Simulation summary

| compound | space group | system | functional | energy of formation [eV] |
|---|---|---|---|---|
| Ga2Fe7Sc3 | C2/m | neutral Sc vacancy (V_Sc) (20-fold site), 36-atom cell, from the pure elements | PBEsol | 3.63 |